Task: estimate the harmonic transition-state theory on optB88-vdW//rev-vdW-DF2 result for the elementary step CH₃NC(CH₃)NCH* → CH₂NC(CH₃)NCH* + H* at the Al/Co-terminated (110) surface of CoAl (remark: the same calculation in rev-vdW-DF2 missed its lab check on barriers).
Answer: log10 k_fwd (s⁻¹) at 200 °C 4.2, log10 k_fwd (s⁻¹) at 300 °C 5.5, log10 k_fwd (s⁻¹) at 400 °C 6.5 and log10 of the reverse reaction rate per site in s⁻¹ at unit coverages and 300 °C 4.7